First-principles data

crystal; symmetry; system; functional; result; measured
Fe5Si7; I4mm; -1% biaxial strain in the (001) plane; PBEsol; strain along the (001) plane normal 1.249 %; -
In9SnBi2; P4/mmm; +1% biaxial strain in the (001) plane, other dimensions held; r2SCAN; density of states within about 0.4 eV of the Fermi energy 0.492 states/eV per atom; -
Cu2HgSnS2Se2; Ama2; -; PET-OMat-S (machine-learned potential); average volume per atom 24 Å3/atom; -
Ti3GaN2; P63/mmc; at 2.5 GPa; HISS; density of states within about 0.4 eV of the Fermi energy 0.368 states/eV per atom; -
RhCu5; P-3m1; -; MACE-MPA-0 (machine-learned potential); average volume per atom 13 Å3/atom; -
ilmenite magnesium titanate; -; -; PBEsol; calculated minimum direct band gap 3.648 eV; band gap = 3.7 eV (298 K)
C2H2BClF3N; P-1; at 1.5 GPa; HSE06+D3(BJ); calculated band gap 6.3 eV; -
LuAg5; C2/m; -; TM; density of states within about 0.2 eV of the Fermi energy 0.402 states/eV per atom; -